First-principles data

When TiVO4 (space group No. 119) ((110) biaxial strain, ε = +2%) is calculated with PBEsol+U, the net magnetic moment is 0.17 μB per atom. When MoVP2I2 (space group No. 187) (at p = 1 GPa) is calculated with rev-vdW-DF2 (remark: doubtful), the net magnetic moment is 0.34 μB per atom. We ran optB88-vdW on CoCu (space group No. 156) ((0001) in-plane biaxial strain of +1.5%, no out-of-plane cell relaxation) and found that its net magnetic moment is 0.78 μB per atom. We ran DFT (PBE) on LaErPAs (space group R3m) (+1% uniaxial strain along [0001]) and found that its net magnetic moment is 0.71 μB per atom. We ran DFT (PBEsol) on O3-type sodium chromite (keeping the NaNiO2 lattice) and found that its net magnetic moment is 0.75 μB per atom. We ran DFT (PBE) on Ta7Co3B8 (space group No. 191) and found that its net magnetic moment is 0.01 μB per atom. We ran WC on MgMnTe2 (space group No. 8) and found that its net magnetic moment is 0.00 μB per atom. When H2MnFeO4 (space group No. 26) (at p = 2 GPa) is calculated with WC, the net magnetic moment is 0.12 μB per atom.